HSE run on Eu₂CN₂Cl₂ [C2/m], (100) surface plane, film 9.4 angstroms in thickness (remark: doubtful: it includes the strain energy of another functional's geometry) finished: surface energy σ = 0.7 J m⁻²
HSE run on BaLa2Zn3 [P4/mmm], neutral Zn-on-La antisite, 24-atom cell finished: mean density of states in a window of roughly ±0.4 eV centred on EF = 0.729 states/eV per atom
r2SCAN+SOC run on Ta₄WC₂N₃ [P3m1], neutral N_C (next to 6 Ta), supercell of 40 atoms finished: mean density of states in a window of roughly ±0.4 eV centred on EF = 0.249 states/eV per atom
r²SCAN run on Co₂Ni₂InSnSb₂ [Pmm2] finished: B0 = 129 GPa
PET-OMat-S (machine-learned potential) run on InAl₃P₄ [R3m], Cd_In, 1 in every 4 substituted finished: energy of substitution = 0.8 eV
HSE run on Ru₄Co₄Au [I4/mmm] finished: volume per atom = 12 Å^3/atom
GGA-PBEsol run on ZrMoSi₄C₆ [Pmm2], neutral Vac_Zr, relative to the pure elements, supercell of 48 atoms finished: ΔEf = 3.2 eV
PBEsol+DMFT run on orthorhombic calcium titanium oxide, Mo_Ti, x_Mo = 25% finished: max. long-lived d moment (PM state) = 1.532 Bohr magnetons, largest instantaneous d-shell moment m_inst = 2.026 Bohr magnetons
r²SCAN run on RhPdBi₄ [P4/mmm], (101) surface plane, film 3.9 angstroms in thickness finished: surface energy σ = 0.5 J m⁻²
vdW-DF3-opt2 run on Hf₂SeTe₃ [Pm], isolated sheet, 2 layers thick finished: mean density of states in a window of roughly ±0.2 eV centred on EF = 0.181 states/eV per atom
GGA-PBEsol run on Cs2KCrBr6 [Fm-3m] finished: volume per atom = 34 Å^3/atom
r²SCAN run on InGaS₃ [P6₁], Ge_Ga, 1 in every 6 substituted finished: energy of substitution = 2.4 eV
HSE run on V₄CrMn [P4/mmm] finished: calculated band gap = 0.0 eV
HSE run on indium(III) phosphate (InPO₄) [I4₁/amd], Sn_In, 1 in every 6 substituted (remark: doubtful) finished: net spin magnetisation per cell = 0.500 Bohr magnetons, maximum local spin moment = 0.180 Bohr magnetons
DFT-LDA run on CaBiBS₄ [C2/m], isolated sheet, 1 layer thick finished: ionisation energy = 6.3 eV
r2SCAN+SOC run on TiSnS4 [P21/c] finished: E_f = -0.8 eV per atom
GGA-PBEsol run on Sr₂HfS₄ [Pbam] finished: volume per atom = 24 Å^3/atom
r2SCAN+D3(BJ)-ATM run on ZrPtGe [Pnma] finished: mean density of states in a window of roughly ±0.4 eV centred on EF = 0.235 states/eV per atom
DFT-LDA run on Ni₅Al [P6̄2m], (101̄0) surface plane, film 3.7 angstroms in thickness finished: mean density of states in a window of roughly ±0.2 eV centred on EF = 1.631 states/eV per atom, spin polarization near the Fermi level = -64.04 %, maximum local spin moment = 0.502 Bohr magnetons
PBEsol+SOC run on TbNi2P2 [I4/mmm], (100) surface, 5.7 Å film finished: E_vac − EF = 4.0 eV
rev-vdW-DF2 run on Ge₂TeSSe₂ [P2₁] finished: hole effective mass (harmonic mean over directions) = 0.727 m0
HSE12s run on C49 titanium disilicide [Cmcm], (110) surface plane, film 6.8 angstroms in thickness finished: calculated band gap = 0.0 eV [measured: bulk TiSi2 (C49, Cmcm): band gap 0 eV (metallic, no gap)]
DFT-LDA run on CdZnS₂ [P3m1], neutral Vac_Cd (site 2 of 3), supercell of 36 atoms (remark: doubtful) finished: net spin magnetisation per cell = 0.260 Bohr magnetons, maximum local spin moment = 0.038 Bohr magnetons
PET-OMat-S (machine-learned potential) run on VPd₅Au₂ [I4/mmm] finished: lowest Γ-point phonon frequency excluding acoustic modes (imaginary reported as negative) = 76.74 1/cm
HSE run on Mg₂AgGaSe₄ [I4̄2m], (100) surface plane, film 11.9 angstroms in thickness finished: ionisation energy = 6.5 eV
r²SCAN run on La4Se3S5 [P1] finished: energy relative to the composition-weighted average of LaSe₂ and LaS₂ in their P21/c forms = 10.79 meV atom⁻¹
SOGGA11 run on Ti₄Ga₅Sn [P4/m], Hg_Ga (next to 5 Ga, 1 Sn and 6 Ti), 1 in every 15 substituted finished: mean density of states in a window of roughly ±0.4 eV centred on EF = 0.570 states/eV per atom
r²SCAN run on FrAlGe [P4/nmm], As_Ge, 1 in every 8 substituted finished: energy of substitution = -0.9 eV
GGA-PBEsol run on La7In [Fm-3m], neutral La vacancy (next to 2 In and 10 La), 32-atom cell finished: mean density of states in a window of roughly ±0.4 eV centred on EF = 1.403 states/eV per atom
OFR2 run on W₅Ta₄ [I4/mmm] finished: calculated band gap = 0.0 eV
MACE-MPA-0 (machine-learned potential) run on NiCd₃ [Pm3̄m], (111) surface plane, film 4.7 angstroms in thickness finished: surface energy σ = 0.5 J m⁻²
r2SCAN+rVV10 run on Cs2HOCl [P21/m] finished: volume per atom = 27 Å^3/atom